DFT results

Compound, Space group, Case, Method, Remark, Result
SiH4 adsorbed on Si/Ti-terminated C54-TiSi2(131) (axes a < b < c), -, -, optB88-vdW//rev-vdW-DF2, "the same calculation in rev-vdW-DF2 missed its lab check; some starts fell apart, so it may be short-lived", adsorption energy ΔE_ads (exothermic negative) -1.02 eV
HfZrO4, Pc, "complex formed by Hf-site W and Zr-site Al, polar orthorhombic phase, Hf and Zr in alternate (001) planes, charge -2, spin 3/2, about C1 symmetry, nucleus: O with 1 Hf at 2.10 Å, 1 W at 2.10 Å and 1 Zr at 2.11 Å, 2.1 Å from the atom with the most spin", DD-PBE0 on HSE06 geometries, -, ¹⁷O A_iso 1.77 MHz; ¹⁷O anisotropic hfi parameter (A∥ − a)/2 1.37 MHz; net unpaired spin inside the atomic Voronoi polyhedron 0.089 electrons
Ta on Ru's site in amorphous Ru46W28N26, -, mean over sites, PBEsol on r²SCAN geometries, not checked against measurements; a learned potential made the glass; only 1 site gave a value; sites were chosen for an easy hop of the host's atom, "solute–vacancy binding energy for an adjacent Ru vacancy (positive = attraction) 0.31 eV; difference in vacancy-mediated diffusion activation energy from Ru self-diffusion, taken as barrier difference less vacancy binding energy -1.13 eV"
interface model of monoclinic HfO2(001) on a-SiO2, -, O atom (bonded to 1 Si at 1.62 Å and 2 Hf at 2.08 to 2.52 Å; 2.8 Å from the defect's centre; 0.2 Å into the monoclinic HfO2 from the interface) at an O vacancy (charge -1; spin moment 1 μB; 0.6 Å into the amorphous SiO2 from the interface) in a stack, PBEsol ΔSCF on HSE06 geometries, atoms' shifts narrowly missed their lab check; one small model of the interface, "O 1s chemical shift due to initial-state effects, relative to the same atom in the defect-free system -0.36 eV; final-state contribution to the O 1s core-level shift relative to the same atom without the defect -0.07 eV"
"ZnO (wurtzite), Mn content 25% of cation sites", -, "no applied stress, one quasirandom Zn36Mn12O48 supercell, single-domain homogeneous reversal by way of the h-BN-type structure", r2SCAN, "not checked against measurements; an electronic state is unsure; a structure has almost no gap, so the k-mesh may be too coarse", energy barrier for polarization reversal 91.6 meV per formula unit; end-point energy difference of the switching path (final minus initial) at fixed dopant arrangement 0.1 meV per formula unit
(2×1)-reconstructed silicon (100) surface with one chlorine atom bonded to each dimer atom, -, "one impact of a neutral 25 eV Xe atom, normal incidence, impact parameter 1.91 Å to Si (1.2 Å below the top) and 0.14 Å to another Si (2.5 Å below the top), slab at 0 K, depths below the host's highest atom, negative above it", r²SCAN molecular dynamics, "one trajectory, not a mean", depth of the projectile at t = 576.7 fs 2.99 Å
formation of IrH(Me-amd)(CH3)(CO)2 from Ir(Me-amd)(CO)2 and CH4 by gas-phase oxidative addition, -, "Me-amd: N,N'-dimethylacetamidinate", ωB97X-D3(BJ), -, carbon–hydrogen distance across the broken bond in the product 2.57 Å; Mayer bond order (MBO) of the cleaved C–H bond in the product 0.04; new Ir–C bond length in the product 2.12 Å; product Mayer bond order for the newly created Ir–C bond 0.87; new Ir–H bond length in the product 1.59 Å; product Mayer bond order for the newly created Ir–H bond 0.88
amorphous GaZnO_x (Ga/Zn = 5/1), -, "O atom (bonded to 3 Ga; 2.82 Å from the defect) at interstitial H (charge -1; as a hydroxyl; nearest metals Ga at 2.3 Å, Ga at 2.5 Å, Ga at 2.6 Å, Zn at 2.7 Å and Ga at 2.9 Å)", HSE06 on r²SCAN geometries, such values missed their lab check; a learned potential made the glass; metals trap two of the electrons, ¹⁷O quadrupolar coupling constant C_Q 4.78 MHz
amorphous SiO2 surface bearing 4.1 OH groups per nm², -, "reaction O-H* + O-SiF3* → (O)2SiF2* + HF (later ligand exchange; following O-H* + SiF4 → O-SiF3* + HF; the grafted Si is bonded to one O of the surface), 1.45 nm² simulation cell", r²SCAN+rVV10, one patch of a glass that a learned potential made, net Bader charge of the reacting Si atom at the saddle point 3.39 e; net Bader charge of the reacting F atom at the saddle point -0.83 e
amorphous In-Zn oxide (In:Zn = 2:1), -, "O atom (bonded to 3 In; to 3 In and 1 Zn without the defect; 2.55 Å from the defect) at an O vacancy (charge 0; the missing O was bonded to 4 In; nearest metals In at 2.0 Å, In at 2.0 Å, In at 2.5 Å, In at 2.6 Å and In at 3.3 Å)", r2SCAN, not checked against measurements; a learned potential made the glass; it may ionize in a larger cell; includes a lasting rearrangement of the glass; with the core hole its sign may differ, "initial-state O 1s core-level shift (CLS) from the mean O binding energy in the defect-free film -0.35 eV; O 1s binding energy shift without final-state effects, relative to the same atom in the absence of the defect 0.27 eV"
"hydroxylated monoclinic ZrO2(-111), with 4.5 bridging OH per nm²", -, "band of the Hf-O stretch of O bonded to Hf and Zr (one mode per cell) at the reacting site before the step O-H* + O-HfCl3* → (O)2HfCl2* + HCl (earlier: HfCl4 binds at O-H and loses Cl as HCl), 1.3 nm² cell", PBEsol, such values missed their lab check in r2SCAN+rVV10, harmonic vibrational wavenumber ν̃ 722 cm^-1
clean Ge(001)-2×1, -, "reaction B(CH3)3(g) → B(CH3)2* + CH3* (dissociative adsorption; the two halves go to the two atoms of one dimer) at whichever two nearby dimer atoms give the lowest path (bare Ge and bare Ge), 2.56 nm² cell", transition-state theory on r²SCAN+rVV10, this method missed its lab check on barriers, "log10(rate/s⁻¹) per free site from the gas at 1 Torr, 300 °C -0.5; log10(rate/s⁻¹) per free site from the gas at 1 Torr, 400 °C -0.3; log10(rate/s⁻¹) per free site from the gas at 1 Torr, 500 °C -0.2; log10 k (s⁻¹) for barrier crossing from the adsorbed state, 300 °C 7.8; log10 k (s⁻¹) for barrier crossing from the adsorbed state, 400 °C 8.4; log10 k (s⁻¹) for barrier crossing from the adsorbed state, 500 °C 8.9"
"Al2O3 (amorphous, 7.2 surface OH per nm²)", -, "N atom (in C16H41N4Ta; bonded to C and Ta) of reacted Ta(NtBu)(NEt2)3 (turned into C16H41N4Ta (with H2 from the slab, on O)), coverage 0.45 × 10¹⁴ cm⁻²", r²SCAN ΔSCF on r²SCAN+rVV10 geometries, "not checked against measurements; one small patch, and a learned potential made the glass; the surface is metastable, as it has a lower form; other products may be lower", core-level N 1s binding-energy shift (relative to N bonded to C and Ta in gaseous Ta(NtBu)(NEt2)3) -0.01 eV; initial-state part of the N 1s shift (relative to N bonded to C and Ta in gaseous Ta(NtBu)(NEt2)3) 0.59 eV; final-state (screening) part of the N 1s shift (relative to N bonded to C and Ta in gaseous Ta(NtBu)(NEt2)3) -0.60 eV
the gas-phase reaction [Zr(vinyl)4]2 → 2 Zr(vinyl)4, -, -, r²SCAN-D4//PBE0-D3(BJ), not checked against measurements, heat of dissociation at 298 K 63.7 kJ/mol
the reaction AlH3(N(CH3)3)* → AlH2(N(CH3)3)* + H* on Al-terminated θ-CuAl2(001) precovered with 0.5 iPr-amd per nm², -, "1.83 nm² cell, iPr-amd: N,N'-diisopropylacetamidinate", optB88-vdW//rev-vdW-DF2, the same calculation in rev-vdW-DF2 missed its lab check on clean surfaces' barriers; the clean surface's cell may differ in width, ΔETS relative to the clean surface (gas-phase reference for both) 0.08 eV
ZnInGaO4, R3m, "Sr on In's site, ordered model, charge -1, no free-carrier scattering, 1e20 defects/cm³, averaged over directions", HSE06 (partly with r²SCAN force constants) + T-matrix and Boltzmann transport, "the same calculation in r2SCAN missed its lab check on dopants that give free carriers; the defect's scattering is probably a little low; the real, disordered material conducts heat much less well", lattice thermal conductivity at 300 K with a boundary scattering length of 20 nm 5.64 W/(m·K); lattice thermal conductivity at 300 K with a boundary scattering length of 100 nm 10.0 W/(m·K); lattice thermal conductivity at 300 K with a boundary scattering length of 1000 nm 16.6 W/(m·K)
zinc-blende InP, F-43m, "La migration by the interstitial mechanism, path: the lowest for long-range travel, charge +3", HSE06, -, migration barrier Em 0.95 eV
wurtzite AlN, P63mc, "Ti on Al's site next to Zn on Al's site, charge 0", r2SCAN, such values missed their lab check, "initial-state N 1s core-level shift ΔEB with respect to the perfect crystal for the atom at 1.2 Å from the defect centre 0.41 eV; initial-state N 1s core-level shift ΔEB with respect to the perfect crystal for the atom at 2.1 Å from the defect centre 0.45 eV; initial-state N 1s core-level binding-energy shift relative to the perfect crystal, averaged over 2 atoms 2.5 Å from the defect center -0.43 eV; initial-state N 1s core-level binding-energy shift relative to the perfect crystal, averaged over 2 atoms 3.1 Å from the defect center 0.56 eV; initial-state N 1s core-level shift ΔEB with respect to the perfect crystal for the atom at 3.4 Å from the defect centre -0.38 eV; initial-state N 1s core-level shift ΔEB with respect to the perfect crystal for the atom at 4.4 Å from the defect centre 0.29 eV"
amorphous oxide with a metal composition of In:Ga:Zn = 2:1:3, -, "Ga atom (bonded to 4 O; 3.67 Å from the defect) at an O vacancy holding one H (charge +1; as H on metal; the missing O was bonded to 1 In, 1 Ga and 1 Zn; nearest metals Zn at 1.9 Å, In at 2.2 Å, In at 3.0 Å, Zn at 3.1 Å and Zn at 3.1 Å)", LAK on r²SCAN geometries, "such values missed their lab check; a learned potential made the glass; includes a lasting rearrangement of the glass; the sign means little, as η is near 1", ⁷¹Ga NMR quadrupolar coupling parameter C_Q 22.2 MHz
formation of SiCl2SiCl3* and Cl* from Si2Cl6* on the Co/Si-terminated CoSi(100) slab with CH2CHCH2 preadsorbed at a surface density of 2.6 nm⁻², -, periodic surface cell of 1.17 square nanometres, optB88-vdW//rev-vdW-DF2, the same calculation in rev-vdW-DF2 missed its lab check on clean surfaces' barriers, apparent activation energy relative to the gas-phase reactant -1.42 eV; ΔETS relative to the clean surface (gas-phase reference for both) 0.24 eV
"hydroxylated anatase TiO2(001), with 4.7 terminal OH per nm²", -, "band of the O-H stretch of hydrogen-bonded OH bonded to Ti (the higher in wavenumber of 2 such; one mode per cell), slab model with a cell area of 1.3 nm²", r²SCAN+rVV10, not checked against measurements; the real surface's full reconstruction is left out, IR intensity per cell from the dynamic dipole normal to the surface 9.4 km/mol
Sc in place of one Ni atom 4.0 Å below the ferromagnetic Ni(111) surface, -, -, RPBE on rescaled rev-vdW-DF2 geometries, the same calculation in rev-vdW-DF2 missed its lab check on pure metals, "reaction energy for substituting Sc for Ni, consuming solid Sc and forming ferromagnetic solid Ni -0.85 eV"
c-BN, -, "B-site Co, spin magnetic moments of 2 and 3 μB in charge states 0 and -1, respectively", HISS, such values missed their lab check, "vertical photoluminescence energy for electron capture at charge 0 3.74 eV; vertical optical ionization energy, electron to the conduction band, initial charge state -1 4.90 eV; vertical emission energy for radiative hole capture at charge state -1 1.75 eV; vertical optical ionization energy, hole to the valence band, initial charge state 0 2.92 eV"
amorphous InGaO_x (In/Ga = 1/2), -, "O atom (neighbours Ga at 1.85 Å (which has 4 O), Ga at 1.92 Å (4 O), Ga at 1.94 Å (5 O)), defect-free, melt-quenched sample 6, broadened by 1 eV, energy scale aligned to the experimental peak of ZnO", r²SCAN with half a core hole, not checked against measurements; a learned potential made the glass, oxygen K-edge photoabsorption cross section at peak 1 of 3 0.95 Mb; O K-edge XAS peak cross-section (peak 2 of 3) 1.23 Mb; photoabsorption cross-section σ at the 3rd of 3 O K-edge peaks 0.82 Mb